r2SCAN run on amorphous InGaZnO_x (In/Ga/Zn molar ratio 3/1/1), In atom (neighbours O at 2.02, 2.03, 2.12, 2.15 and 2.44 Å; nearest metal In at 3.17 Å; 4.7 Å from the defect) at an O vacancy holding one H (charge 0; as H on metal; the missing O was bonded to 2 In and 2 Zn; nearest metals Zn at 1.8 Å, In at 2.1 Å, Zn at 2.5 Å, In at 2.5 Å and Zn at 3.7 Å) (remark: not checked against measurements; a learned potential made the glass; it may ionize in a larger cell; this method's Ga and In couplings were 30 to 70% too small in two measured radicals; the isotropic part lacks core polarization; this form is never the stable one in HSE06) finished: isotropic part of the ¹¹⁵In hyperfine tensor = 117 MHz, ¹¹⁵In A-tensor principal value (smallest by absolute value) = 113 MHz, middle eigenvalue of the In-115 hyperfine matrix (ordered by magnitude) = 114 MHz, A_max(¹¹⁵In) (hyperfine principal value of largest magnitude) = 124 MHz
HSE06 on r2SCAN geometries run on amorphous InGaZnO_x (In/Ga/Zn molar ratio 3/1/2), Ga atom (with a share of the trapped electrons; neighbours O at 1.90, 1.91 and 1.92 Å; nearest metal In at 2.63 Å; 1.53 Å from the defect) at an O vacancy with one H 2.8 Å away (charge -1; as H on metal; the missing O was bonded to 1 In, 1 Ga and 2 Zn; the metals nearest to the vacant site are Ga at 1.5 Å, In at 1.8 Å, Zn at 2.7 Å, Zn at 2.9 Å and Zn at 3.0 Å) (remark: such values missed their lab check; a learned potential made the glass; it may ionize in a larger cell; metals trap two of the electrons, and in HSE06 such forms are almost never as stable as charge +1) finished: ⁷¹Ga quadrupolar coupling constant C_Q = -23.2 MHz, quadrupolar asymmetry = 0.57